Calculated properties

BaS$_{4}$Sr$_{3}$ (space group Pm-3m) / SevenNet-l3i5+D3(BJ) (machine-learned potential) / atomic volume: 28.5 Å3/atom
CoMo (space group P4/mmm) / HSE06 / atomic volume: 12.4 Å3/atom